First-principles data

Task: estimate the r2SCAN with half a core hole result for an O atom (neighbours In at 2.07 Å (which has 5 O), In at 2.07 Å (5 O), In at 2.12 Å (5 O); 2.74 Å from the defect) at an O vacancy (charge +2; the missing O was bonded to 1 In, 1 Ga and 1 Zn; nearest metals Zn at 2.4 Å, Ga at 2.7 Å, In at 2.8 Å, Zn at 3.2 Å and Zn at 3.3 Å) in amorphous mixed oxide of indium, gallium and zinc in the atomic proportions 5:1:6 (remark: such values missed their lab check; a learned potential made the glass).
Answer: defect-induced shift of the same atom's O K-edge onset -0.12 eV and ΔE_centroid (O K-edge XAS, relative to the same atom without the defect) 0.20 eV

Q: What does r2SCAN with a full core hole give for an O atom (neighbours Ga at 1.85 Å (which has 4 O), In at 2.08 Å (5 O), In at 2.19 Å (4 O); 3.57 Å from the defect) at an O vacancy (charge 0; the missing O was bonded to 1 In, 1 Ga and 2 Zn; nearest metals Zn at 1.6 Å, In at 1.9 Å, Zn at 2.3 Å, Ga at 2.5 Å and Zn at 3.2 Å) in amorphous mixed oxide of indium, gallium and zinc in the atomic proportions 1:1:2 (remark: such values missed their lab check; a learned potential made the glass; it may ionize in a larger cell; includes a lasting rearrangement of the glass)?
A: The defect-induced shift of the same atom's O K-edge onset is -0.65 eV and the ΔE_centroid (O K-edge XAS, relative to the same atom without the defect) is 0.01 eV.

Q: What does r2SCAN with half a core hole give for an O atom (neighbours Ga at 1.83 Å (which has 4 O), Ga at 1.87 Å (4 O), In at 2.27 Å (6 O); 2.13 Å from the defect) at an O vacancy (charge +2; the missing O was bonded to 1 In and 2 Ga; nearest metals Ga at 2.0 Å, Ga at 2.1 Å, In at 2.2 Å, Ga at 3.2 Å and In at 3.2 Å) in amorphous indium-gallium oxide (3:1 In:Ga) (remark: such values missed their lab check; a learned potential made the glass)?
A: The defect-induced shift of the same atom's O K-edge onset is 0.21 eV and the ΔE_centroid (O K-edge XAS, relative to the same atom without the defect) is 0.14 eV.

Task: estimate the LAK with a full core hole on r2SCAN geometries result for an O atom (neighbours Ga at 1.82 Å (which has 4 O), Zn at 1.99 Å (5 O), In at 2.08 Å (6 O); 3.38 Å from the defect) at an O vacancy (charge 0; the missing O was bonded to 1 In and 2 Ga; nearest metals Ga at 1.5 Å, In at 1.7 Å, Ga at 2.9 Å, In at 3.0 Å and Zn at 3.2 Å) in amorphous mixed oxide of indium, gallium and zinc in the atomic proportions 4:2:3 (remark: such values missed their lab check; a learned potential made the glass).
Answer: defect-induced shift of the same atom's O K-edge onset -0.24 eV and ΔE_centroid (O K-edge XAS, relative to the same atom without the defect) 0.20 eV

Task: estimate the r2SCAN with half a core hole result for an O atom (neighbours In at 2.05 Å (which has 4 O), In at 2.25 Å (6 O), In at 2.27 Å (6 O), Zn at 2.28 Å (4 O); 1.96 Å from the defect) at an O vacancy (charge +2; the missing O was bonded to 1 In and 3 Zn; nearest metals Zn at 1.9 Å, Zn at 2.1 Å, In at 2.2 Å, Zn at 2.5 Å and Zn at 3.6 Å) in amorphous mixed oxide of indium, gallium and zinc in the atomic proportions 1:1:4 (remark: such values missed their lab check; a learned potential made the glass).
Answer: defect-induced shift of the same atom's O K-edge onset -1.13 eV and ΔE_centroid (O K-edge XAS, relative to the same atom without the defect) -1.05 eV

Task: estimate the LAK with a full core hole on r2SCAN geometries result for an O atom (neighbours Ga at 1.95 Å (which has 5 O), In at 2.05 Å (5 O), In at 2.15 Å (6 O), In at 2.35 Å (4 O); 2.9 Å from the defect) at an O vacancy (charge 0; the missing O was bonded to 3 In and 1 Zn; nearest metals Zn at 1.6 Å, In at 1.9 Å, In at 2.5 Å, In at 2.9 Å and In at 3.1 Å) in amorphous mixed oxide of indium, gallium and zinc in the atomic proportions 3:1:2 (remark: such values missed their lab check; a learned potential made the glass; it may ionize in a larger cell).
Answer: defect-induced shift of the same atom's O K-edge onset -0.06 eV and ΔE_centroid (O K-edge XAS, relative to the same atom without the defect) 0.07 eV

Task: estimate the r2SCAN with half a core hole result for an O atom (of a hydroxyl; neighbours Zn at 2.12 Å (which has 4 O), In at 2.17 Å (5 O), In at 2.21 Å (6 O); H at 0.986 Å; 0.99 Å from the defect) at interstitial H (charge +1; as a hydroxyl; nearest metals In at 2.5 Å, Zn at 2.6 Å, In at 2.6 Å, Zn at 2.7 Å and Ga at 2.9 Å) in amorphous InGaZnO4 of low density (5.53 g/cm³) (remark: such values missed their lab check; a learned potential made the glass; includes a lasting rearrangement of the glass).
Answer: defect-induced shift of the same atom's O K-edge onset 1.68 eV and ΔE_centroid (O K-edge XAS, relative to the same atom without the defect) 1.41 eV

Task: estimate the r2SCAN with half a core hole result for an O atom (neighbours Zn at 1.92 Å (which has 4 O), In at 2.03 Å (6 O), In at 2.13 Å (6 O); 3.4 Å from the defect) at an O vacancy (charge 0; the missing O was bonded to 2 In and 2 Zn; nearest metals In at 1.3 Å, In at 1.8 Å, Zn at 2.3 Å, Zn at 2.7 Å and Ga at 3.5 Å) in amorphous mixed oxide of indium, gallium and zinc in the atomic proportions 2:1:1 (remark: such values missed their lab check; a learned potential made the glass; includes a lasting rearrangement of the glass).
Answer: defect-induced shift of the same atom's O K-edge onset -0.57 eV and ΔE_centroid (O K-edge XAS, relative to the same atom without the defect) -0.16 eV

Q: What does LAK with a full core hole on r2SCAN geometries give for an O atom (of a hydroxyl; neighbours In at 2.16 Å (which has 5 O), In at 2.33 Å (5 O), In at 2.34 Å (6 O); H at 0.967 Å; 0.97 Å from the defect) at interstitial H (charge +1; as a hydroxyl; nearest metals In at 2.7 Å, In at 2.7 Å, In at 2.7 Å, In at 2.8 Å and In at 2.9 Å) in amorphous In2O3 (a-In2O3) (remark: such values missed their lab check; a learned potential made the glass)?
A: The defect-induced shift of the same atom's O K-edge onset is 2.61 eV and the ΔE_centroid (O K-edge XAS, relative to the same atom without the defect) is 0.89 eV.

Q: What does r2SCAN with a full core hole give for an O atom (neighbours Zn at 2.00 Å (which has 4 O), Zn at 2.02 Å (4 O), Zn at 2.09 Å (4 O), In at 2.20 Å (6 O); 3.44 Å from the defect) at an O vacancy (charge 0; the missing O was bonded to 1 In and 3 Zn; nearest metals In at 1.7 Å, Zn at 1.7 Å, Zn at 1.7 Å, Zn at 2.6 Å and Zn at 3.3 Å) in amorphous indium-zinc oxide (1:1 In:Zn) (remark: such values missed their lab check; a learned potential made the glass)?
A: The defect-induced shift of the same atom's O K-edge onset is 0.33 eV and the ΔE_centroid (O K-edge XAS, relative to the same atom without the defect) is -0.21 eV.

Task: estimate the r2SCAN with a full core hole result for an O atom (neighbours Ga at 1.89 Å (which has 4 O), In at 2.22 Å (5 O), In at 2.23 Å (5 O), In at 2.44 Å (6 O); 1.75 Å from the defect) at an O vacancy (charge +2; the missing O was bonded to 2 In and 1 Ga; nearest metals Ga at 2.0 Å, In at 2.0 Å, In at 2.9 Å, In at 3.4 Å and Ga at 3.5 Å) in amorphous mixed oxide of indium, gallium and zinc in the atomic proportions 1:2:1 (remark: such values missed their lab check; a learned potential made the glass; includes a lasting rearrangement of the glass).
Answer: defect-induced shift of the same atom's O K-edge onset -0.06 eV and ΔE_centroid (O K-edge XAS, relative to the same atom without the defect) -0.06 eV

Task: estimate the LAK with a full core hole on r2SCAN geometries result for an O atom (of a hydroxyl; neighbours In at 2.17 Å (which has 5 O), In at 2.24 Å (6 O), In at 2.33 Å (6 O); H at 0.977 Å; 0.98 Å from the defect) at interstitial H (charge +1; as a hydroxyl; nearest metals In at 2.5 Å, In at 2.6 Å, In at 2.8 Å, Ga at 3.1 Å and In at 3.1 Å) in amorphous mixed oxide of indium, gallium and zinc in the atomic proportions 4:1:1 (remark: such values missed their lab check; a learned potential made the glass).
Answer: defect-induced shift of the same atom's O K-edge onset 2.26 eV and ΔE_centroid (O K-edge XAS, relative to the same atom without the defect) 0.76 eV

Q: What does LAK with a full core hole on r2SCAN geometries give for an O atom (of a hydroxyl; neighbours Zn at 1.97 Å (which has 4 O), In at 2.15 Å (5 O); H at 0.970 Å; 0.97 Å from the defect) at interstitial H (charge +1; as a hydroxyl; nearest metals Zn at 2.5 Å, In at 2.5 Å, Zn at 2.8 Å, In at 2.8 Å and Zn at 2.8 Å) in amorphous mixed oxide of indium, gallium and zinc in the atomic proportions 1:3:6 (remark: such values missed their lab check; a learned potential made the glass)?
A: The defect-induced shift of the same atom's O K-edge onset is 1.82 eV and the ΔE_centroid (O K-edge XAS, relative to the same atom without the defect) is 0.64 eV.

Q: What does r2SCAN with half a core hole give for an O atom (neighbours Ga at 1.91 Å (which has 5 O), In at 2.09 Å (4 O), In at 2.13 Å (5 O); 3.06 Å from the defect) at an O vacancy (charge 0; the missing O was bonded to 2 In and 1 Ga; nearest metals In at 1.8 Å, In at 2.3 Å, Ga at 3.0 Å, Ga at 3.1 Å and Ga at 3.3 Å) in amorphous indium-gallium oxide (1:1 In:Ga) (remark: such values missed their lab check; a learned potential made the glass)?
A: The defect-induced shift of the same atom's O K-edge onset is -0.70 eV and the ΔE_centroid (O K-edge XAS, relative to the same atom without the defect) is 0.10 eV.

Task: estimate the LAK with a full core hole on r2SCAN geometries result for an O atom (of a hydroxyl; neighbours Ga at 2.01 Å (which has 5 O), Ga at 2.07 Å (5 O); H at 0.974 Å; 0.97 Å from the defect) at interstitial H (charge +1; as a hydroxyl; nearest metals Ga at 2.5 Å, Ga at 2.6 Å, Ga at 2.6 Å, Ga at 3.2 Å and Ga at 3.3 Å) in amorphous Ga2O3 (remark: such values missed their lab check; a learned potential made the glass).
Answer: defect-induced shift of the same atom's O K-edge onset 1.41 eV and ΔE_centroid (O K-edge XAS, relative to the same atom without the defect) 0.60 eV

Task: estimate the r2SCAN with half a core hole result for an O atom (neighbours Ga at 1.87 Å (which has 4 O), In at 2.11 Å (4 O), In at 2.15 Å (5 O); 2.5 Å from the defect) at an O vacancy (charge 0; the missing O was bonded to 3 In; nearest metals In at 1.8 Å, In at 2.3 Å, In at 2.3 Å, In at 3.1 Å and In at 3.6 Å) in amorphous mixed oxide of indium, gallium and zinc in the atomic proportions 10:1:1 (remark: such values missed their lab check; a learned potential made the glass; it may ionize in a larger cell).
Answer: defect-induced shift of the same atom's O K-edge onset -0.75 eV and ΔE_centroid (O K-edge XAS, relative to the same atom without the defect) -0.20 eV

Q: What does LAK with a full core hole on r2SCAN geometries give for an O atom (neighbours Ga at 1.87 Å (which has 4 O), Ga at 1.88 Å (4 O), Zn at 2.16 Å (5 O); 1.51 Å from the defect) at an O vacancy (charge +2; the missing O was bonded to 2 In, 1 Ga and 1 Zn; nearest metals Zn at 1.9 Å, Ga at 2.0 Å, In at 2.4 Å, In at 2.6 Å and Ga at 3.3 Å) in amorphous mixed oxide of indium, gallium and zinc in the atomic proportions 2:1:2 (remark: such values missed their lab check; a learned potential made the glass)?
A: The defect-induced shift of the same atom's O K-edge onset is -0.47 eV and the ΔE_centroid (O K-edge XAS, relative to the same atom without the defect) is -0.67 eV.

Task: estimate the LAK with a full core hole on r2SCAN geometries result for an O atom (of a hydroxyl; neighbours Zn at 1.98 Å (which has 4 O), Zn at 2.05 Å (4 O), Zn at 2.21 Å (4 O); H at 0.969 Å; 0.97 Å from the defect) at interstitial H (charge +1; as a hydroxyl; nearest metals Zn at 2.4 Å, Zn at 2.4 Å, Zn at 2.5 Å, Zn at 2.9 Å and Zn at 2.9 Å) in amorphous indium-zinc oxide (1:3 In:Zn) (remark: such values missed their lab check; a learned potential made the glass).
Answer: defect-induced shift of the same atom's O K-edge onset 1.80 eV and ΔE_centroid (O K-edge XAS, relative to the same atom without the defect) 0.43 eV

Task: estimate the r2SCAN with half a core hole result for an O atom (neighbours Zn at 1.92 Å (which has 4 O), Zn at 1.94 Å (4 O), Zn at 1.96 Å (4 O), In at 2.17 Å (6 O); 2.98 Å from the defect) at an O vacancy (charge 0; the missing O was bonded to 2 In and 2 Zn; nearest metals In at 1.7 Å, Zn at 2.1 Å, In at 2.2 Å, Zn at 2.6 Å and Ga at 3.2 Å) in amorphous mixed oxide of indium, gallium and zinc in the atomic proportions 3:1:1 (remark: such values missed their lab check; a learned potential made the glass).
Answer: defect-induced shift of the same atom's O K-edge onset -0.15 eV and ΔE_centroid (O K-edge XAS, relative to the same atom without the defect) -0.03 eV